First-principles data

r²SCAN run on Pd₂Si (space group P6̄2m), Sn impurity, Δμi ≤ 0 and vacancy E_f ≥ 0 as the only bounds on the rich limits, no limits from other compounds (remark: this method missed its lab check; this route is in doubt) finished: Q (V_Pd mechanism, equilibrium, Pd-rich, from the most stable site) = 5.67 eV, Q (V_Pd mechanism, equilibrium, Si-rich, from the most stable site) = 1.53 eV